Calculations on a surface Zr atom (bonded to 5 F and 4 O; 2.1 Å below the surface's top heavy atom; one of 3 alike) of fluorinated monoclinic ZrO2(-111) surface (18.0 F/nm²) with HSE06 ΔSCF on r2SCAN+rVV10 geometries (remark: its lab check passed, but had no case like this; the surface is metastable, as it has a lower form; its calibration, in a metal, may not carry over; less sure for a transition metal in a compound) yield a core-level Zr 3d5/2 binding energy (from the vacuum level, calibrated to one measured line) of 190.55 eV.
Calculations on a Zr atom (bonded to 4 Cl, and to 2 O of the surface) of intact adsorbed ZrCl4 on amorphous SiO2 with 4.1 Si-CH3 per nm² (coverage 0.69 per nm²) with HSE06 ΔSCF on r2SCAN+rVV10 geometries (remark: its lab check passed, but had no case like this; one small patch, and a learned potential made the glass; its calibration, in a metal, may not carry over; at best metastable, as a reacted form is lower; less sure for a transition metal in a compound) yield a core-level Zr 3d5/2 binding energy (from the vacuum level of the adsorbate-free surface, calibrated to one measured line) of 187.41 eV.
Calculations on a Zr atom (bonded to 3 N and 5 C, and to O of the surface) of intact adsorbed ZrCp(NMe2)3 on bare amorphous InGaZnO4 (coverage 0.86 per nm²) with PBEsol ΔSCF on r2SCAN+rVV10 geometries (remark: its lab check passed, but had no case like this; one small patch, and a learned potential made the glass; its calibration, in a metal, may not carry over; at best metastable, as a reacted form is lower; less sure for a transition metal in a compound) yield a core-level Zr 3d5/2 binding energy (from the vacuum level of the adsorbate-free surface, calibrated to one measured line) of 186.47 eV.
With PBEsol ΔSCF on r2SCAN+rVV10 geometries, we obtain for a Zr atom (in Cl3Zr; bonded to 3 Cl, and to 4 N of the surface) of the adsorbed product of the step N-H* + ZrCl4 → N-ZrCl3* + HCl on NH2/NH-terminated β-Si3N4(0001) with 6.0 NH2 nm⁻² and 6.0 NH nm⁻² (coverage 0.67 per nm²) (remark: its lab check passed, but had no case like this; its calibration, in a metal, may not carry over; the product may have lower forms; less sure, as electrons probably drifted into a level that the hole pulls down; less sure for a transition metal in a compound) a core-level Zr 3d5/2 binding energy (from the vacuum level of the adsorbate-free surface, calibrated to one measured line) of 184.99 eV.